Calculated properties

formula & space group & functional & result \\
\hline
MgBO₂F & Cmc2₁, no. 36 & r²SCAN & net spin moment 0.00 μB per atom \\
SbO(AsO₄) & C2/c, no. 15 & HSE06 & computed VBM–CBM gap 4.00 eV \\